* Si₂Ge≡Ge• centre near the SiO2/relaxed Si0.25Ge0.75(001) interface, 0.9 Å into the Si0.25Ge0.75 from interface 1, total charge 0, reaction: Ge-H + H2O → Ge-OH + H2: r2SCAN (remark: one path at one site in one model; an end point may not be fully relaxed; the reactants have a lower arrangement; the products have a lower arrangement; only H's modes are counted, with one too many at the saddle; not checked against measurements) ZPE correction to the forward barrier (H) -0.069 eV, zero-point vibrational energy (ZPVE) correction to the forward barrier height, deuterium case -0.049 eV, zero-point energy correction to the reverse barrier for hydrogen 0.015 eV, ZPVE correction to the reverse reaction barrier with D 0.011 eV, reaction ZPE change, products minus reactants, with ¹H -0.084 eV, ΔE_ZPE (reaction, D) -0.060 eV